compound, space group, case, functional, remark, result
diffusion of the O interstitial or interstitialcy along the (10-13) twin boundary in WC-type TaN, -, -, RPBE, not checked against measurements, "E_m along [1-210] 1.86 eV; E_m along [30-3-2] 4.34 eV; lowest activation energy for migration along the boundary minus that in the bulk -1.90 eV; migration barrier in the easiest direction minus the bulk's, plus the segregation energy -4.99 eV"
cubic scandium oxide, Ia-3, "Mg–Mg complex (Mg_{Sc}–Mg_{Sc}), charge 0, on the Sc site with 6 O at 2.08 to 2.16 Å and the Sc site with 6 O at 2.12 Å, atom: O with 1 O at 1.53 Å, 2 Mg at 2.04 to 2.34 Å and 1 Sc at 2.29 Å, 2.0 Å from the defect", r2SCAN meta-GGA, -, ground-state Bader charge of O -0.82 e; Δq_Bader(O) relative to the pristine bulk 0.56 e
protonolysis reaction Ta(CH3)3Cl2(g) + CH3SH(g) → Ta(CH3S)(CH3)2Cl2(g) + CH4(g), -, -, PBE0-D3(BJ)//ωB97X-D3(BJ), the same calculation in ωB97M-V missed its lab check on transition metals' reaction enthalpies, ΔH of reaction at 298 K -107.5 kJ/mol
a-Al2O3/a-InGaZn4O7 stack, -, added S atom (bonded to 3 O at 1.47 to 1.59 Å; 0.9 Å into the amorphous Al2O3 from the interface) at an O vacancy with added S (charge +6; 0.9 Å into the amorphous Al2O3 from the interface) in a stack, HSE06 ΔSCF, atoms' shifts narrowly missed their lab check; one small model of the interface; includes a wider rearrangement of the stack; an unsure alignment; atoms move off their sites; the passivant doesn't stay bonded at the defect, "core-level S 2p3/2 binding energy (on a scale that puts the mean O 1s line of the amorphous Al2O3 at 531 eV, calibrated to one measured line of each element) 169.40 eV"
the reaction CH3CHCH2* → CH2CHCH2* + H* on Al/Rh-terminated RhAl(110) precovered with 5.9 Al(CH3) per nm², -, 1.01 nm² cell, harmonic transition-state theory on rev-vdW-DF2, "this method missed its lab check on clean surfaces' barriers; the layer rearranges into a higher form than its reference, and a lower one may exist", "log10(k_1/s⁻¹), forward step, T = 200 °C -14.6; log10(k_1/s⁻¹), forward step, T = 300 °C -10.3; log10(k_1/s⁻¹), forward step, T = 400 °C -7.2; log10 of the reactive uptake coefficient at 300 °C, excluding site blocking by the layer -24.1"
SiH3SiH2SiH2 on Si-terminated Mo3Si(110) with 8.9 Cl atoms per nm² preadsorbed, -, A = 1.35 nm², rev-vdW-DF2, "the surface itself rearranges; the layer rearranges into a higher form than its reference, and a lower one may exist; an adsorbed state may be short-lived", d_min(Si_ads-Si_surf) 2.33 Å; minimum adsorbate–surface Si–Mo distance 2.60 Å; minimum adsorbate–surface H–Mo distance 1.80 Å; d_max(Si-H) within the adsorbate 1.69 Å; d_max(Si-Si) within the adsorbate 2.36 Å
"In_6 on bare Si(100)-p(2×2) featuring buckled surface dimers, no passivation", -, most stable isomer lying flat on the surface, r2SCAN+rVV10, the flat form isn't level, "minimum In–In distance within the cluster 2.89 Å; nearest-neighbor distance to a surface Si atom 2.67 Å; net Hirshfeld spin moment of the cluster 0.0 μB; binding energy of the cluster to the surface, relative to the free cluster in the same frozen geometry (positive if bound) 11.25 eV"
amorphous HfO2 with 6.7 OH per nm², -, "surface Hf atom (bonded to 6 O, and to N of the adsorbate; 1.4 Å below the adsorbate-free surface's top heavy atom) beside intact adsorbed Ta(NMe2)5, coverage 0.84 per nm²", r2SCAN ΔSCF on r2SCAN+rVV10 geometries, "its lab check passed, but had no case like this; one small patch, and a learned potential made the glass; a bond of the surface opens; less sure for a transition metal in a compound", "binding energy offset of the hafnium 4f7/2 photoemission peak from the substrate's own peak 0.54 eV; Hf 4f7/2 core-level shift excluding final-state screening, relative to the same line of the substrate 0.47 eV; final-state contribution to the Hf 4f7/2 core-level shift relative to the substrate peak 0.07 eV"